First-principles data

Crystal & Space group & Case & Functional & Remark & Result & lab value \\
\hline
LaFe$_3$B$_4$O$_{12}$ & R32 & neutral O vacancy ($\mathrm{V_{O}}$) (site 2 of 3), 40 atoms per supercell & DFT-r2SCAN & not the ground state & computed largest spacing between adjacent energy levels near the Fermi level 1.022 eV; computed energy of the lowest unoccupied state relative to the highest occupied state 0.000 eV & - \\
CaPd2Sb & Pnma & - & DFT (LDA) & - & density of states within about 0.4 eV of the Fermi energy 0.336 states/eV per atom & - \\
FeCo4Ir7 & P2/m & - & DFT-PBEsol & - & cell volume per atom 12.6 A^3/atom & - \\
cesium potassium rhodium oxide CsK$_2$RhO$_2$ & I4/mmm & - & DFT-r2SCAN & - & computed largest spacing between adjacent energy levels near the Fermi level 1.681 eV; computed energy of the lowest unoccupied state relative to the highest occupied state 1.681 eV & - \\
Mn$_8$FeCoPt$_6$ intermetallic & Fmmm & - & DFT-r2SCAN & not the ground state & density of states within about 0.4 eV of the Fermi energy 0.395 states/eV per atom; spin polarization around the Fermi energy 10.04 %; largest local spin magnetic moment μ$_{spin}$ 3.963 Bohr magnetons & - \\
cobalt germanide CoGe$_2$ & I4/mcm & (101) surface, 9.4 Å thick & MS-PBEl & - & density of states within about 0.2 eV of the Fermi energy 0.572 states/eV per atom & - \\
gold aluminum sulfide AuAlS$_2$ & P2/c & (110) surface, 12.6 Å thick & HISS & - & computed E$_g$ 1.96 eV & - \\
iridium nickel silicide Ir$_3$Ni$_5$Si$_8$ & Cm & neutral Si vacancy ($\mathrm{V_{Si}}$) (site 5 of 6), 32 atoms per supercell & r2SCAN+rVV10 & - & density of states within about 0.4 eV of the Fermi energy 0.272 states/eV per atom & - \\
V4CrIr5 & P4/mmm & (110) surface, 7.6 Å film & DFT-HSE06 & - & computed E$_g$ 0.00 eV & - \\
Sb$_6$SeTe$_8$ & C2/m & - & PET-OMat-S+D3(BJ) (machine-learned potential) & - & enthalpy of formation -0.15 eV atom⁻¹ & - \\
Ti$_2$NbAl$_9$ intermetallic & Immm & - & PET-MAD-S 1.6 (machine-learned potential) & without LO-TO splitting & highest-frequency Γ mode without LO–TO splitting 347 1/cm & - \\
P$_2$WO$_8$ & - & Si at the P position ($\mathrm{Si_{P}}$) in a sheet, 1 in every 6 substituted & HISS & - & total magnetic moment per cell 1 Bohr magnetons & - \\
half-Heusler LiZnAs(110) surface & - & 4.2 Å thick & DFT-HSE06 & - & computed E$_g$ 2.08 eV & bulk LiZnAs (F-43m): band gap 1.5 eV (direct) \\
potassium sodium mercury telluride KNaHgTe$_2$ & I-4m2 & neutral antisite Hg on the Te sublattice ($\mathrm{Hg_{Te}}$), 25-atom supercell, elemental reference states & DFT-r2SCAN & - & E$_{form}$ 1.25 eV & - \\
Ti$_3$Co$_4$Cu intermetallic & R-3m & - & DFT-PBEsol & - & density of states within about 0.4 eV of the Fermi energy 0.777 states/eV per atom & - \\
Cs2PdHgBr6 & I4/mmm & neutral Pd vacancy, 40-atom cell & DFT-PBEsol & - & computed largest spacing between adjacent energy levels near the Fermi level 0.508 eV; computed energy of the lowest unoccupied state relative to the highest occupied state 0.000 eV & - \\